PET-OMAD-S+D3(BJ) (machine-learned potential) predicts that C6H21AlN3P in Cc has an enthalpy of formation of -0.14 eV per atom.
MACE-MPA-0 (machine-learned potential) gives Co2Ag3Al3 in P4/mmm (at 7.5 GPa) an atomic volume of 13.8 Å3/atom.
SOGGA gives Fe2NiZnP in P4/mmm (remark: not the ground state) an atomic volume of 13.7 Å3/atom.
non-SCC DFTB (tight binding) gives alpha-cristobalite silicon(IV) oxide in P41212 (+1.5% shear strain between [001] and [110]) an elastic strain energy of 0.673 meV/atom and a shearing stress (τ) of 1.065 GPa.
r²SCAN gives Hf4AuGeC2 in P-6m2 (+1.5% biaxial strain in the (0001) plane) a unit-cell edge length a of 3.342 Å, a lattice parameter c of 13.58 Å, a crystal density of 12.73 g cm⁻³, an average nearest-neighbor distance ⟨dNN⟩ of 2.443 Å, a shortest bond length from C to its first coordination sphere of 2.286 Å and a maximum first-shell C–neighbour separation r_max of 2.317 Å.
LDA predicts that TiVO4 in I-4m2 has a density of states within about 0.2 eV of the Fermi energy of 0.531 states/eV per atom, a near-EF spin polarization of 87.73 % and a largest atomic spin magnetic moment of 0.854 μ_B.
HISS gives Ir3Ge in Pm-3m (on the lattice of Ni3Ge) a C44 of 482.0 GPa, an isotropic Poisson ratio (VRH) of 0.364, a polycrystalline longitudinal sound velocity of 7.476 km/s, a transverse sound velocity vt of the polycrystalline aggregate of 3.455 km/s and an elastic Debye temperature θD of 524.2 K.
rev-vdW-DF2 gives W2CrMn in Fm-3m (remark: without LO-TO splitting) a highest-frequency Γ mode without LO–TO splitting of 290 cm-1.